DFT results

Task: estimate the r²SCAN+U result for orthorhombic VCrY<sub>2</sub>O<sub>8</sub> (space group F222).
Answer: formation energy -3.0 eV per atom

Q: What does r²SCAN+U give for triclinic NbMnO<sub>3</sub> (space group P-1)?
A: The √⟨u_a²⟩ of Mn at 298 K is 0.080 Å, the r.m.s. amplitude of vibration of manganese parallel to the b axis at 298 K is 0.082 Å, the u<sub>rms</sub> of Mn along c at 298 K is 0.085 Å, the √⟨u_a²⟩ of Nb at 298 K is 0.059 Å, the r.m.s. amplitude of vibration of niobium parallel to the b axis at 298 K is 0.062 Å and the u<sub>rms</sub> of Nb along c at 298 K is 0.067 Å.